First-principles data

Formula & Space group & Theory & Result \\
\hline
Pt$_9$Mn$_2$Zr & No. 123 & DFT-r2SCAN & distance between the nearest manganese and platinum atoms 2.75 Å; closest Pt–Pt contact distance 2.77 Å; distance between the nearest zirconium and platinum atoms 2.80 Å \\
Ir$_5$Ru$_4$Ni & No. 123 & DFT-r2SCAN & distance between the nearest nickel and iridium atoms 2.61 Å; distance between the nearest ruthenium and iridium atoms 2.65 Å; closest Ir–Ir contact distance 2.69 Å \\
RbPuBrCl3 & C2/m & r2SCAN+rVV10 & distance between the nearest plutonium and chlorine atoms 2.68 Å; distance between the nearest plutonium and bromine atoms 2.94 Å; distance between the nearest rubidium and chlorine atoms 3.19 Å \\
Ti$_4$AlSe$_8$ & No. 216 & DFT-r2SCAN & distance between the nearest aluminum and selenium atoms 2.41 Å; distance between the nearest titanium and selenium atoms 2.50 Å \\
Ni$_4$Sc$_3$Si$_4$ & No. 71 & DFT-r2SCAN & distance between the nearest nickel and silicon atoms 2.35 Å; distance between the nearest scandium and silicon atoms 2.72 Å \\
La2PdZn3 & Fmmm & DFT-r2SCAN & closest Zn–Zn contact distance 2.59 Å; distance between the nearest palladium and zinc atoms 2.63 Å; distance between the nearest lanthanum and palladium atoms 3.19 Å; distance between the nearest lanthanum and zinc atoms 3.21 Å \\
Hf5Rh4Zn & P4/mmm & DFT-r2SCAN & distance between the nearest hafnium and rhodium atoms 2.81 Å; distance between the nearest hafnium and zinc atoms 2.85 Å \\
In$_3$PtK$_3$O$_8$ & No. 166 & DFT-r2SCAN & distance between the nearest platinum and oxygen atoms 2.05 Å; distance between the nearest indium and oxygen atoms 2.19 Å; distance between the nearest potassium and oxygen atoms 2.70 Å \\